First-principles data

| compound | space group | method | result | measured |
|---|---|---|---|---|
| tetragonal Mn2B | I4/mcm | revTPSS | lattice constant a 5.033 Å; lattice constant c 4.134 Å | a = 5.148, c = 4.208 Å (CuAl2 type, X-ray diffraction) |
| B2 ZrRu | Pm-3m | DFT (PBE) | net magnetic moment 0.00 μB/atom | - |
| Mg2Si | Fm-3m | r2SCAN+D3 | bulk modulus 60 GPa | bulk modulus 55 GPa (Voigt average from measured stiffnesses) |
| rock-salt ZrC | Fm-3m | vdW-DF2 | formation energy -0.82 eV/atom | formation enthalpy -45 kcal/mol (NaCl type) |
| rock salt rubidium iodide | - | DFT (PBE) | static dielectric constant 5.7 | static permittivity 4.81 (NaCl type) |
| cubic Laves phase LaIr₂ | - | hybrid DFT (HSE06) | formation energy -0.79 eV/atom | - |
| beta1-trinickel silicide | - | DFT (PBE) | formation energy -0.46 eV/atom | formation enthalpy -0.385 eV/atom (β', cubic) |
| Eu2W3O12 | C2/c | hybrid DFT (HSE06) | calculated least direct gap 3.27 eV | - |